Computed values

(0001) simple hexagonal Sn surface by PBE -> E_surf 0.39 J m-2; vs expt.: Sn (I41/amd): mean surface energy 0.68 J/m² (solid at melting point)
Ba₅LaBi₃ in Fmmm by PBE -> magnetic moment 0.00 μ_B/atom
Sb-doped Cu (dilute limit, −1.5 GPa, 320 °C) by VASP (PBE) (remark: positive pressure is hydrostatic tension) -> solute–vacancy exchange barrier 0.447 eV, relaxation volume of the solute 12.3 Å3, attempt rate 3.14 THz, common logarithm of the diffusion constant of the solute in cm²/sec -14.62
(0 0 1) KMo₂As₂ surface in I4/mmm by r2SCAN+rVV10 -> vacuum work function 1.58 eV
BaPrFe₂Si₆ in P4mm by r2SCAN -> ΔE_f -0.26 eV/atom
LaErCl₆ in P3̄ by HSE06 (remark: 4f levels left out) -> computed minimum vertical gap between the valence and conduction bands 5.57 eV
Ba3Nb8O13 in Cmmm, (010) surface, another cut by r2SCAN+rVV10 -> E_surf 1.47 J m-2
Ba₂NiP in Amm2 by r2SCAN -> ΔE_f -0.66 eV/atom
Cs₂ZnO₂ in I4/mmm by r2SCAN -> mean atomic volume 26.8 Å³ per atom
SrCdZnF₆ in Cmc2₁ by r2SCAN -> mean atomic volume 13.5 Å³ per atom
NaBaSb in P-62m by r2SCAN+rVV10 -> ΔE_f -1.07 eV/atom
F (CN = 3) in HfO₂ (t = 3 nm) on a SiO₂ IL (t_IL = 1.6 nm, dipole = −0.2 V) by our DFT code (r2SCAN, Freysoldt) -> E_B 0.000 eV, log₁₀ of the V_th drift in mV -0.268, log₁₀ J_G (A cm⁻²) -4.70, log10 of the random telegraph noise in µV 2.27
(2 1 1) LaPd₃Se₄ surface in Pm3̄n by r2SCAN+rVV10 -> vacuum work function 4.91 eV
L-SbOF in Pnma by r2SCAN -> ΔE_f -1.91 eV/atom
AlIn3As2Sb2 on InAs at +0.25% strain, cation first by PBEsol -> magnitude of ε_barrier 1.68 %
Ni₃Cu₂Sb₆ in P3̄m1 by r2SCAN -> mean atomic volume 19.0 Å³ per atom
NiCuBe₂ in Fm3̄m by r2SCAN -> ρ 6.38 g/cm3, signed distance to the hull of all other phases (positive above) 25 meV per atom, atomisation energy per atom 4.30 eV/atom, DOS(E_F) 0.36 per eV per atom
K₇GdO₅ in P1 by r2SCAN -> mean atomic volume 21.5 Å³ per atom
La₃Lu₃Se₇S₂ in P2₁/m by r2SCAN -> mean atomic volume 26.4 Å³ per atom
K₄ZnBeO₄ in I222 by QSGW -> minimum direct band gap (QSGW) 7.10 eV
YGaHf₂Se₆ in P3̄1m by r2SCAN+rVV10 -> mean atomic volume 26.4 Å³ per atom
P-doped ZnTe (10^19.38 cm⁻³) grown at 1000 °C with an anion share of 0.2 by VASP (PBEsol with hybrid band edges) -> log10 of the hole concentration in cm⁻³ 19.35, log10 of the compensating charge concentration in cm⁻³ 18.25, supersaturation Δμ -0.0122 eV
AgPaTe₃ in Cmcm by r2SCANh -> mean atomic volume 29.8 Å³ per atom
(0001) Th₃N₃H₂ surface in R3m by r2SCAN+rVV10 -> E_surf 0.91 J m-2